First-principles data

compound  system  functional  remark  principal ¹H hyperfine value (smallest in size) [MHz]  principal ¹H hyperfine value (middle in size) [MHz]  principal ¹H hyperfine value (largest in size) [MHz]
diamond cubic Si  Ag–H defect pair (Ag$_\text{Si}$–H$_\text{i}$), charge 0, spin 1, about C3v symmetry, nucleus: H with 1 Si at 1.49 Å and 1 Ag at 1.96 Å, part of the defect, 3.16 Å from the atom with the most spin  HSE  not fully relaxed  -0.45  -0.45  1.29
monoclinic ZrO$_2$  La–H defect pair (La$_\text{Zr}$–H$_\text{i}$), charge +1, spin 1/2, about C1 symmetry, nucleus: H with 1 O at 0.98 Å, 1 Zr at 2.34 Å and 1 La at 2.86 Å, part of the defect, 3.98 Å from the atom with the most spin  HSE  a lower, rearranged state exists  -0.78  -0.98  1.71